DFT results

crystal & system & method & remark & result \\
\hline
clean α-Al$_2$O$_3$(0001) & surface Al atom (bonded to 3 O, and to C of the adsorbate; 0.7 Å above the adsorbate-free surface's top heavy atom) beside reacted SiMe3F (split into C2H6FSi (on Al and O) and CH3 (on Al)), adsorbate coverage of 0.73 per nm² & HSE06 ΔSCF on r²SCAN+rVV10 geometries & its lab check passed, but had no case like this; its calibration, in a metal, may not carry over; other products may be lower & core-level Al 2p3/2 binding energy (from the vacuum level of the adsorbate-free surface, calibrated to one measured line) 77.98 eV \\
clean NiAl(110) & surface Al atom (bonded to 6 Ni and 4 Al, and to O and C of the adsorbate; 0.1 Å above the adsorbate-free surface's top heavy atom) beside reacted Cr(CO)6 (split into C5CrO5 (on Al and Ni) and CO (on Ni)), adsorbate coverage of 1.08 per nm² & r²SCAN ΔSCF on r²SCAN+rVV10 geometries & its lab check passed, but had no case like this; its calibration, in a metal, may not carry over; other products may be lower & core-level Al 2p3/2 binding energy (from the Fermi level, calibrated to one measured line) 73.03 eV \\
bare RuAl(110) & surface Al atom (bonded to 6 Ru and 4 Al, and to F and C of the adsorbate; level with the adsorbate-free surface's top heavy atom) beside reacted hexafluorobutadiene (split into 3 × F (on Al and Ru) and C4F3 (on Al and Ru)), coverage 1.00 per nm² & PBEsol ΔSCF on r²SCAN+rVV10 geometries & its lab check passed, but had no case like this; its calibration, in a metal, may not carry over; other products may be lower & core-level Al 2p3/2 binding energy (from the Fermi level, calibrated to one measured line) 72.78 eV \\
clean AlN(10-10) & surface Al atom (bonded to 3 N, and to Cl of the adsorbate; level with the adsorbate-free surface's top heavy atom; one of 2 alike) beside intact adsorbed AlCl3, adsorbate coverage of 1.08 per nm² & PBEsol ΔSCF on r²SCAN+rVV10 geometries & its lab check passed, but had no case like this; its calibration, in a metal, may not carry over; at best metastable, as a reacted form is lower & core-level Al 2p3/2 binding energy (from the vacuum level of the adsorbate-free surface, calibrated to one measured line) 77.95 eV \\
bare Al(111) surface & surface Al atom (bonded to 9 Al, and to Hf of the adsorbate; level with the adsorbate-free surface's top heavy atom; one of 3 alike) beside the adsorbed product of the step HfCl4 → HfCl3* + Cl*, adsorbate coverage of 0.91 per nm² & RPBE ΔSCF on r²SCAN+rVV10 geometries & its lab check passed, but had no case like this; the product may have lower forms & core-level Al 2p3/2 binding energy (from the Fermi level, calibrated to one measured line) 72.48 eV; core-level Al 2p3/2 binding-energy shift (relative to the substrate's own line) -0.16 eV \\